Al1 O8 Rb1 Ti3 [Cm]; r²SCAN shifted to the HSE06 gap; onset of direct absorption at 1 per μm: 4.33 eV; computed onset above band gap: 0.08 eV; onset of direct absorption at 10 per μm: 4.65 eV; direct absorption at 589 nm: 0.00 per μm; efficiency of an ideal solar cell 0.5 μm thick by direct absorption: 0.0 %
Ba1 Ho1 I1 O6 [P312]; r²SCAN shifted to the HSE06 gap (remark: 4f levels left out); onset of direct absorption at 1 per μm: 4.99 eV; computed onset above band gap: 0.86 eV; onset of direct absorption at 10 per μm: 5.40 eV; direct absorption at 589 nm: 0.00 per μm; efficiency of an ideal solar cell 0.5 μm thick by direct absorption: 0.0 %
Fr2V3O8 [P4bm]; r²SCAN+U shifted to the HSE06 gap; onset of direct absorption at 1 per μm: 3.17 eV; computed onset above band gap: 0.08 eV; onset of direct absorption at 10 per μm: 3.23 eV; direct absorption at 589 nm: 0.00 per μm; efficiency of an ideal solar cell 0.5 μm thick by direct absorption: 3.1 %
Au1 F6 Zr1 [P-1]; r²SCAN+rVV10 shifted to the HSE06 gap; onset of direct absorption at 1 per μm: 3.26 eV; computed onset above band gap: 0.05 eV; onset of direct absorption at 10 per μm: 3.26 eV; direct absorption at 589 nm: 0.00 per μm; efficiency of an ideal solar cell 0.5 μm thick by direct absorption: 1.1 %